DFT results

r2SCAN run on Ti2Pt (space group I4/mmm) finished: formation energy per atom = -0.76 eV/atom
r2SCAN run on AgZn4Ga2 (space group P1) finished: Ag 4d orbital occupancy per atom = 9.8, normalized first moment of the occupied Ag 4d projected density of states about EF = -5.43 eV, Zn 3d orbital occupancy per atom = 10, normalized first moment of the occupied Zn 3d projected density of states about EF = -7.87 eV, Ga 4s orbital occupancy per atom = 1.5, normalized first moment of the occupied Ga 4s projected density of states about EF = -6.37 eV
r2SCAN run on cubic SnGaZn (space group F-43m) finished: real part of the dielectric function at 633 nm = -34, imaginary part of the relative permittivity at 633 nm = 19
r2SCAN run on tetragonal CaSr4Si3 (space group I4/mcm) finished: reflectivity at 450 nm = 46 %, reflectivity at 550 nm = 48 %, reflectivity at 633 nm = 40 %, reflectivity at 650 nm = 39 %
r2SCAN run on orthorhombic Zr4GeN2 (space group Cmcm) finished: interband part of Im ε(ω) at a photon energy of 3 eV = 11, interband part of Im ε(ω) at a photon energy of 5 eV = 7.9
r2SCAN run on orthorhombic Pt3Pd2W (space group Cmmm) finished: unscreened intraband plasma energy = 4.13 eV, minimum Drude plasma frequency over polarization directions = 3.60 eV, fraction of incident sunlight absorbed by an opaque specimen = 34 %, visible transmittance T_vis at a film thickness of 10 nm = 9 %, width of the hyperbolic frequency range = 0.00 eV, average interband ε₂ between 800 and 2500 nm = 56
r²SCAN+rVV10 run on orthorhombic YLaSe3 (space group Pnma) finished: average volume of lanthanum atoms by Bader partitioning = 21.2 Å3, average volume of yttrium atoms by Bader partitioning = 15.3 Å3, average volume of selenium atoms by Bader partitioning = 31.5 Å3
r2SCAN run on monoclinic potassium hydroxide (space group P21/c) finished: second-order elastic constant C44 = 24.1 GPa, second-order elastic constant C55 = 10.0 GPa, second-order elastic constant C66 = 20.5 GPa, second-order elastic constant C15 = 7.6 GPa, second-order elastic constant C25 = 0.3 GPa, second-order elastic constant C35 = -12.3 GPa